Computed values

- CdSeO3 (Pnma): DD-r²SCANH with spin-orbit coupling calculated energy gap 5.8 eV